According to HSE06+rVV10 on r2SCAN+rVV10 geometries, one Ti atom on free-standing monolayer 1T-TiS2 with one S vacancy in the upper face (remark: not checked against measurements; a trap on the path costs more to leave; assumes that the spin changes freely) has an energy barrier for penetration through the sheet from above, measured from the landing site of 0.87 eV and an activation energy for passing through the sheet from below, starting from the landing site of 1.18 eV. According to PBEsol + Landauer transport, Mn at the Σ5 (310)[001] symmetric tilt grain boundary in bcc Mo (substituting for Mo, 3.19 solute atoms per nm²) (remark: the same calculation in r2SCAN missed its lab check on pure metals' clean boundaries; the functionals differ widely on the added resistance; what a magnetic solute adds depends strongly on the functional; the functionals differ on the solute's moment; may not be converged) has an AR_↑ of 1.55 fΩ m² and a RA of the spin-down channel alone of 1.29 fΩ m². According to r2SCAN, a Ga atom (bonded to 4 O; 2.67 Å from the defect) at an O vacancy holding one H (charge -1; as H on metal; the missing O was bonded to 1 In, 1 Ga and 1 Zn; nearest metals In at 1.9 Å, Ga at 2.1 Å, Zn at 2.1 Å, Ga at 2.8 Å and Ga at 3.2 Å) in InGaZnO4 in the amorphous phase (remark: such values missed their lab check; a learned potential made the glass; it may ionize in a larger cell; metals trap two of the electrons, and in HSE06 such forms are almost never as stable as charge +1) has a ⁷¹Ga quadrupole coupling C_Q (eQV_zz/h) of -14.0 MHz and an EFG tensor asymmetry of 0.71. At the r2SCAN+rVV10 level, Zn on Sn's site in free-standing monolayer 1T-SnS2 (remark: such values missed their lab check) shows a (0/2−) charge transition level above the VBM of 1.55 eV, a (0/2−) charge transition level below the CBM of 0.40 eV and a vacuum-aligned ε(0/-2) of -5.56 eV. According to r2SCAN + T-matrix and Boltzmann transport, Pt incorporated on the Ga sublattice in monoclinic Ga2O3 (octahedral Ga site, +1 charge state, free-carrier scattering neglected, defect concentration 1×10²⁰ cm⁻³, directionally averaged) (remark: this method missed its lab check on dopants that give free carriers) has a LTC at 300 K with the defect modelled solely by its mass difference ΔM of 15.5 W m-1 K-1. At the PBEsol + Boltzmann transport with a constant mean free path level, V2P [Pnma, #62] (r2SCAN-relaxed structure, b < a < c) (remark: the same calculation in r2SCAN missed its lab check) shows an effective carrier density derived from the magnitude of the averaged Hall coefficient at 295 K of 7.82 ×10²² cm⁻³ and a Hall mobility μH at 295 K per nanometer of mean free path of 0.675 cm² V⁻¹ s⁻¹. At the ωB97M-V//r2SCAN+rVV10 level, the etch step (*O)SiF3 + HF(g) + HF(g) → *OH + HF(g) + SiF4(g) (HF breaking the last Si-O back bond, with a second HF as the proton's relay; once the site has reacted with 2 HF) on a-SiO2 surface, OH coverage 4.1 nm⁻² (initial bond lengths at one Si site: Si–F 1.56, 1.57, 1.57 Å, Si–O 1.60 Å, cell area 1.45 nm²) (remark: not checked against measurements; a better way to the gas may need less; one patch of a glass that a learned potential made; one site of one small amorphous model; the surface is metastable, as it has a lower form) shows a combined desorption energy of the two gas-phase products of 0.77 eV. At the dielectric-dependent r2SCAN hybrid on r2SCAN geometries level, As on Ga's site at the Ga core of the Frank partial of vacancy type in GaAs [F-43m, #216] (Burgers vector b = 1/3⟨111⟩, dislocation line ∥ ⟨110⟩, stacking fault plane (111), most stable core found, defect spacing along the line 16.0 Å) (remark: the same calculation in r2SCAN missed its lab check in Si) shows an Eb to the dislocation (Eb > 0 attractive), EF at midgap, q_core = 0, q_bulk = +1 of 2.01 eV. According to DD-RSH-CAM, Mg incorporated on the Al sublattice in α-AlF3 (remark: a lower state may be missing; this method missed its lab check on levels) has a full width at half maximum of the emission band at 300 K for electron capture at charge 0 of 1.02 eV. According to r2SCAN+rVV10, wurtzite AlN with 16.7% Li and 16.7% Ta on the cation sublattice (σ = 0, single SQS configuration, Al32Li8Ta8N48) has a mean BEC of Al perpendicular to c of 2.65 e, an average cc component of the Born effective charge tensor of Al of 2.88 e, a mean BEC of Li perpendicular to c of 0.91 e, an average cc component of the Born effective charge tensor of Li of 0.99 e, a mean BEC of Ta perpendicular to c of 4.23 e and an average cc component of the Born effective charge tensor of Ta of 5.38 e. According to r2SCAN+rVV10, a surface Si atom (bonded to F and 2 Si, and to C of the adsorbate; 1.4 Å below the adsorbate-free surface's top heavy atom) beside reacted acetic acid (inserted into a surface Si-Si bond) on Si(100)-(2×1), with one F on each dimer atom (coverage 0.85 per nm²) (remark: other products may be lower) has a Si-F bond distance of 1.61 Å, a min. Si-Si bond distance of 2.34 Å, a max. Si-Si bond distance of 2.36 Å and a r(Si_surf–C_ads) of 1.93 Å. At the harmonic transition-state theory on r2SCAN+rVV10//rev-vdW-DF2 level, Pt(111): cyclo[C(CH2)CHCHCHCH]* → cyclo[C(CH2)CCHCHCH]* + H* (remark: the same calculation in rev-vdW-DF2 missed its lab check on barriers) shows a log10(k1/s⁻¹), forward step, T = 200 °C of -0.8, a log10(k1/s⁻¹), forward step, T = 300 °C of 1.6, a log10(k1/s⁻¹), forward step, T = 400 °C of 3.3, a base-10 logarithm of the per-site reverse rate constant in s⁻¹ at 300 °C and unit coverages of 6.8 and a base-10 logarithm of the reactive sticking coefficient at 300 °C of 0.0. At the CCSD(T)//ωB97X-D3(BJ) level, the gas-phase DEA reaction In(O)H + e⁻ → InH⁻ + O (remark: not checked against measurements) shows a 0 K thermochemical threshold energy of 3.12 eV. At the scalar-relativistic r2SCAN level, an isolated pair of neutral Cl and Zn atoms (lowest electronic state found, positive if the Zn end is positive) shows a dipole moment with the atoms 1.1 Å apart of -0.39 D, a dipole moment with the atoms 1.2 Å apart of -0.34 D, a dipole moment with the atoms 1.3 Å apart of -0.25 D, a dipole moment with the atoms 1.4 Å apart of -0.11 D, a dipole moment with the atoms 1.5 Å apart of 0.09 D and a dipole moment with the atoms 1.6 Å apart of 0.35 D. At the r2SCAN-D4//ωB97X-D3(BJ) level, gaseous SiH (name: silylidyne radical) (remark: this method's mean absolute error is over its lab check's limit) shows an adiabatic electron affinity of 1.46 eV. According to G0W0 from r2SCAN + r2SCAN relaxation energies, interstitial C in tetragonal HfO2 (remark: a lower state may be missing; the host's gap may be too narrow; not converged with the cell's size; not checked against measurements) has a (2+/0) charge transition level above the VBM of 4.25 eV.